First-principles data

## monoclinic CrCsP2S2Se5 (C2)
r2SCAN+rVV10 results
size of the Cr NMR quadrupolar coupling CQ: 0.664 MHz
position of the highest-frequency peak in the chromium NQR spectrum: 0.333 MHz
principal component of the electric field gradient at the phosphorus site: 2.36 ×10²¹ V/m²
electric field gradient asymmetry η at the phosphorus nucleus: 0.30
principal component of the electric field gradient at the sulfur site: 18.2 ×10²¹ V/m²
electric field gradient asymmetry η at the sulfur nucleus: 0.39

## tetragonal BeHgTe2 (I-42d)
r2SCAN+rVV10 results
in-plane (ab) hole effective mass: 0.51 m_e
hole effective mass along c: 0.49 m_e